DFT results

Task: estimate the HSE06-D3(BJ)//r2SCAN+rVV10 with a ωB97M-V cluster correction result for the etch step (*O)3Si(CH3) + H2O(g) → (*O)2Si(CH3)(OH) + *OH (H2O breaking the Si-O back bond) on amorphous SiO₂ slab with 4.1 Si-bound CH₃ groups per nm² of surface (Si site with initial Si-O bond lengths of 1.61, 1.64 and 1.66 Å and Si-C of 1.84 Å, cleavage of the 1.66 Å bond, 1.45 nm² surface cell) (remark: not checked against measurements; may include the release of crowding strain; one patch of a glass that a learned potential made; one site of one small amorphous model).
Answer: E_rxn (product minus isolated reactants) -1.04 eV